First-principles data

omeiite (OsAs2) (space group Pnnm), +1.5% biaxial strain in the (010) plane by r²SCAN (remark: without LO-TO splitting) → highest Γ-point phonon frequency 316 cm-1
ZrGeO4 (space group I-4m2) by revTPSS (remark: doubtful: it includes the strain energy of another functional's geometry) → enthalpy of formation -2.4 eV/atom